Calculated properties

Within HSE, Si3O6S (space group P21) is found to have a calculated direct band gap of 3.38 eV.

Within r²SCAN, Hf4Rh3Pt9 (space group Pm-3m) is found to have a calculated E_g of 0.0 eV.